Sb substituting for Sn in fluorite-type PtSn2 [Fm-3m] (1 in 16) was studied in OFR2, where its DOS within ~0.4 eV of EF equals 0.389 states/eV per atom.

As substituting for Ti in TiO2-II [Pbcn] (1 in 8) was studied in hybrid DFT (HSE06), where its energy of substitution equals 7.40 eV.

The point defect V_Sc⁰ (18-fold site) in Sc2Ni12P7 (scandium nickel phosphide) [No. 174] (supercell size: 42 atoms) was studied in DFT (r2SCAN), where its average outward relaxation of the first-neighbor shell around the defect equals -0.007 Å and its greatest distance moved by any host atom equals 0.024 Å.

The point defect V_Si⁰ in TiIrSi (titanium iridium silicide) [No. 62] (supercell size: 24 atoms) was studied in DFT (r2SCAN) (remark: doubtful: the average over energy may be far from the value at the Fermi level itself, and can even change the other way), where its DOS within ~0.4 eV of EF equals 0.559 states/eV per atom.